Computed values

According to PBEsol, the NiPt(100) surface [#12] (8.7 Å thick) has a density of states N(E) averaged over approximately E$_F$ ± 0.2 eV of 1.702 states/eV per atom, a degree of spin polarisation around E$_F$ of -66.31 % and a maximum site-projected spin moment of 0.835 μB.

According to LDA, Cs$_2$PtF$_6$ [#225] has an E$_{form}$ of -2.39 eV atom⁻¹.